First-principles data

Calculations on Al on Ti's site in ZrTiO4 in P2/c (in the growth that favours it most) with r2SCAN with HSE06 band edges yield a formation energy (E_F = E_g/2) of 0.63 eV.

With r2SCAN, we obtain for NbIr in P4/mmm a magnitude of C_Q(Ir) of 140 MHz and a highest-frequency Ir NQR line of 70.2 MHz.

Calculations on hole transport in strontium copper oxide SrCu₂O₄ in No. 88 with HSE06 + spin-orbit coupling (remark: The holes are so heavy that they may hop rather than move in bands, which the calculation assumes) yield a thermopower at 300 K for a doping level of 1e+18 cm⁻³ of 857 μV/K, a thermopower at 300 K for a doping level of 1e+19 cm⁻³ of 658 μV/K, a thermopower at 300 K for a doping level of 1e+20 cm⁻³ of 460 μV/K and a thermopower at 300 K for a doping level of 1e+21 cm⁻³ of 262 μV/K.

With GW (G₀W₀@HSE06), we obtain for Cu₂CdSnTe₂Se₂ in No. 42 a theoretical minimum vertical gap between the valence and conduction bands of 0.69 eV.

Calculations on intermetallic La₃Y₂Ir₂ in No. 12 with r2SCAN yield an EFG V_zz (Ir) of 14.4 ×10²¹ V/m², an asymmetry parameter of the electric field gradient at Ir of 0.48, a magnitude of C_Q(Ir) of 285 MHz and a highest-frequency Ir NQR line of 148 MHz.

With r2SCAN + spin-orbit coupling, we obtain for the copper magnesium manganese sulfide Cu₂MgMnS₄ in No. 121 an orbital contribution to the Mn magnetic moment with spins oriented along the c axis of -0.002 Bohr magnetons, an orbital contribution to the S magnetic moment with spins oriented along the c axis of -0.002 Bohr magnetons, an orbital magnetic moment of manganese with spins along the a axis of 0.003 Bohr magnetons and an orbital magnetic moment of sulfur with spins along the a axis of -0.002 Bohr magnetons.

Calculations on the lithium cobalt iron oxide Li₂CoFeO₄ in No. 74 with r2SCAN+U yield an electron effective mass along the b axis of 0.86 m_0 and an electron m* (∥ a) of 8.2 m_0.

With r2SCAN with HSE06 band edges, we obtain for an O monovacancy (v(O)) in InVO₄ (indium vanadate) in No. 63 (8f lattice site located at 0, 0.25, 0.05) a (+2/+1) CTL above the VBM of 2.59 eV and a (+2/+1) CTL below the CBM of 2.12 eV.

With HSE06 with a spin-orbit shift, we obtain for the BiClTe/WSeTe vdW heterojunction a theoretical E_g(bottom layer) of 1.493 eV and a theoretical E_g(top layer) of 1.337 eV.

Calculations on TaN(112̄0) (P6̄2m)/orthorhombic BaTiO₃(100) with r2SCAN+rVV10 yield an interfacial dipole of 0.51 eV.

With r2SCAN+rVV10, we obtain for the cobalt chromium sulfide CoCrS₂ in No. 115 a square root of the c-axis mean-square displacement (MSD) of Co at 298 K of 0.124 Å, a root-mean-square displacement of cobalt perpendicular to the c axis at 298 K of 0.078 Å, a square root of the c-axis mean-square displacement (MSD) of Cr at 298 K of 0.125 Å, a root-mean-square displacement of chromium perpendicular to the c axis at 298 K of 0.074 Å, a square root of the c-axis mean-square displacement (MSD) of S at 298 K of 0.107 Å and a root-mean-square displacement of sulfur perpendicular to the c axis at 298 K of 0.093 Å.

With r2SCAN, we obtain for intermetallic NiIr₂Zn₅ in No. 139 a magnitude of C_Q(Ir) of 165 MHz and a highest-frequency Ir NQR line of 82.5 MHz.

Calculations on the francium iron sulfide FrFeS₂ in No. 15 with r2SCAN + spin-orbit coupling yield a μ_orb of Fe (spins ∥ [0.85 0 1]) of 0.036 Bohr magnetons and an orbital moment μ_L of Fe for b-axis magnetisation of 0.032 Bohr magnetons.

With r2SCAN, we obtain for the 197Au nuclear gamma resonance (NGR) spectrum of intermetallic Ba₂AuAl₂ in No. 15 a nuclear quadrupole splitting of Au of 2.55 mm/s, an EFG V_zz (Au) of 21.4 ×10²¹ V/m² and an asymmetry parameter of the electric field gradient at Au of 0.88.

With r2SCAN, we obtain for Mg₃Si₉B₃₆C in No. 160 (T/K = 300) a frequency at which the normalised accumulated lattice thermal conductivity for 100 nm crystallites reaches 50% of 274 1/cm.

Calculations on intermetallic Li₉SrCd₃ in No. 12 with r2SCAN yield an asymmetry parameter of the electric field gradient at Sr of 0.27.

Calculations on intermetallic Y₄Al₃ in No. 191 with r2SCAN yield an EFG V_zz (Al) of 2.03 ×10²¹ V/m², an asymmetry parameter of the electric field gradient at Al of 0.26, a magnitude of C_Q(Al) of 7.20 MHz and a highest-frequency Al NQR line of 2.13 MHz.

With r2SCAN+rVV10 with HSE06 band edges, we obtain for a cubic Ar(100)/cubic CsPbCl₃(100) junction (remark: this method missed its lab check) a CBM of the film relative to the substrate of 3.08 eV.

Calculations on the 193Ir nuclear gamma resonance (NGR) spectrum of barium magnesium iridium oxide Ba₂MgIrO₆ in No. 225 with r2SCAN yield a nuclear quadrupole splitting of Ir of 0.02 mm/s, an EFG V_zz (Ir) of 0.162 ×10²¹ V/m² and an asymmetry parameter of the electric field gradient at Ir of 0.00.

With r2SCAN, we obtain for MgRhIr2B in P4/mmm an EFG V_zz (Rh) of -2.24 ×10²¹ V/m².

With G₀W₀@r2SCAN, we obtain for ZnO (zinc(II) oxide) (r²SCAN-relaxed geometry) a theoretical minimum vertical gap between the valence and conduction bands of 3.14 eV. When ZnO (P63mc) is measured, the band gap is 3.37 eV (300 K).

Calculations on a Se monovacancy (V(Se)) in Tb₃ONSe₂ in No. 12 (Wyckoff 4i, x = 0.37, y = 0, z = 0.53, growth conditions giving the defect its lowest formation energy) with r2SCAN with HSE06 band edges (remark: further charges may be stable) yield a formation energy (E_F = E_g/2) of 0.91 eV.

Calculations on the 193Ir nuclear gamma resonance (NGR) spectrum of intermetallic Pr₅Ir₄Sn₁₀ in No. 127 with r2SCAN yield a nuclear quadrupole splitting of Ir of 1.41 mm/s, an EFG V_zz (Ir) of 8.49 ×10²¹ V/m² and an asymmetry parameter of the electric field gradient at Ir of 0.71.

With r2SCAN, we obtain for intermetallic Sc₆FeBi₂ in No. 189 a mean spins by Hirshfeld partitioning (Fe) of 2.21 μB.